Simulation summary

| Crystal | System | Method | Remark | BE (positive if bound) vs. 2 separate interstitial H 3.5 Å into a-SiO2, E_F set at the a-La2O3 CBM [eV] |
|---|---|---|---|---|
| V_O + 2 H near the a-La2O3/a-SiO2 interface | 1.6 Å deep in a-SiO2, measured from interface 1 | r2SCAN | one site in one model; not checked against measurements | 0.01 |